[vdW-DF-cx] In2Na10SSe7 in No. 6: hole mass (harmonic mean over directions) = 0.543 m_e, energy of mixing from Na5InS4 and Na5InSe4 in the P21/m structure = -0.246 meV/atom
[r2SCAN+D3(BJ)] GaInSe2 in No. 156, two-dimensional crystal, 2-layer stack: hole mass (harmonic mean over directions) = 1.915 m_e
[PBEsol] Cd3MgS6Zn2 in No. 5: hole mass (harmonic mean over directions) = 0.397 m_e, shear modulus (Hill average) = 21.46 GPa, Young's modulus (Hill average) = 58.07 GPa, highest zone-centre vibration of the computed cell = 366.0 cm⁻¹, energy of mixing from Cd2ZnS3 and Mg2ZnS3 in the I-4m2 structure = -0.125 meV/atom, Poisson's ratio (Hill average) = 0.353
[rev-vdW-DF2] SSe3Zr2 in No. 8, two-dimensional crystal, 1 monolayer: hole mass (harmonic mean over directions) = 0.187 m_e
[PW91] Al3As2Ga2P3 in No. 44: hole mass (harmonic mean over directions) = 0.241 m_e
[PBEsol] Mg3CdHgSSe4 in Pm: hole mass (harmonic mean over directions) = 0.262 m_e, energy of mixing from Cd4HgSSe4 and Mg4HgSSe4 in the R3m structure = 2.007 meV/atom
[PBE] HfIn5MgO12Sc in No. 5 (remark: doubtful): hole mass (harmonic mean over directions) = 4.308 m_e
[vdW-DF] Cl4MnZn in No. 12, two-dimensional crystal, 2-layer stack: hole mass (harmonic mean over directions) = 1.488 m_e, largest spin moment on one atom = 4.530 μB